compound; space group; system; method; remark; result
SrGaAl2Si; P-3m1, no. 164; -; PET-MAD-S 1.6 (machine-learned potential); -; B0 54 GPa
ordered SnTe0.5S0.5; P4/mmm, no. 123; -; DFT (LDA); -; volume per atom 27.1 Å³/atom
Ca3Au8; Im-3m, no. 229; -; MACE-MPA-0 (machine-learned potential); -; volume per atom 23.3 Å³/atom
TiNb; Cmmm; -; LDA (VWN); doubtful: it includes the strain energy of another functional's geometry; total energy with respect to the Pmmn structure -77.30 meV/atom
TaVS5; Cmcm; at 6 GPa; DFT-r2SCAN; -; "unit-cell parameter a 7.780 angstrom; b-axis lattice constant 10.06 angstrom; cell length c 8.217 angstrom; mass density 4.048 g/cm^3; avg. NN distance rNN 2.210 angstrom; mean distance between the sulfur site and the 2 closest atoms 2.251 angstrom"
In2Ga2P3As; R3m, no. 160; +2% uniaxial strain along [0001]; DFT-r2SCAN; -; average lateral strain -0.409 %
ordered Sn0.25Ge0.375Si0.375; P3m1, no. 156; -; MS2; doubtful: it includes the strain energy of another functional's geometry; formation enthalpy 0.13 eV per atom
MgNi2Ta2O8; C2/c, no. 15; -; PBE+U; -; volume per atom 11.3 Å³/atom